First-principles data

1. Sc₃Ag₂Al₄ in C2/m: DFT-r2SCAN resistivity times mean free path along worst axis 19.5 ×10⁻¹⁶ Ω m²
2. C₁₇H₁₀N₂O₄ in P1̄: DFT-HSE06 calculated least direct gap 3.87 eV, calculated band gap with spin-orbit coupling 3.87 eV
3. C₁₈H₂₀N₄O₄ in P1: r2SCAN+rVV10 electrons per atom (filled shells, C 2p) 2.7, band centre from the valence band top (filled shells, C 2p) -5.25 eV, electrons per atom (filled shells, H 1s) 0.7, band centre from the valence band top (filled shells, H 1s) -6.06 eV, electrons per atom (filled shells, O 2p) 4.5, band centre from the valence band top (filled shells, O 2p) -3.52 eV
4. Ag₅Mn₂F₁₂ in C2/m: DFT-HSE06 sizes of the largest moments within atomic spheres (Mn) 3.27 μB, sizes of the largest moments within atomic spheres (Ag) 0.58 μB